Simulation summary

Task: estimate the r²SCAN result for a Σ5(310) grain boundary in Cu with S for its tight atom.
Answer: grain boundary excess volume 0.940 Å and specific resistance γR 0.794 fΩ m²

Q: What does BEEF-vdW (VASP) give for oxygen on a monolayer of Tc on Au(111)?
A: The adsorption energy ΔE_O at θ = 1/4 ML is -4.06 eV.

Q: What does r²SCAN give for substitutional Al at the Ge site with 8 Ti and 1 Si neighbours (site 13) in the amorphous layer of the a-Ti0.50(Si,Ge)0.50/Si0.5Ge0.5 contact (sample 3)?
A: The ΔV on dopant incorporation is 1.75 Å3, the energy retained once the dopant has been removed is -0.00020 eV and the absolute residual volume change after dopant removal is 0.44 Å3.

Task: estimate the HSE06 result for the Sb jump along Si(0)-Si(2+)-O in model B of the SiO2/Si(001) interface (entry 40, with Si-Si distance 2.33 Å and Si-O-Si angle 147°).
Answer: defect formation energy E_form, taking the atom in crystalline silicon as the reference 4.27 eV